Computed values

## monoclinic HfO2 (P21/c), S on O's site next to interstitial H, charge -1, at a 3-fold site of O, C1 symmetry
HSE06 at r²SCAN's lattice results
bond length H-Hf (the shortest at the defect): 1.914 Å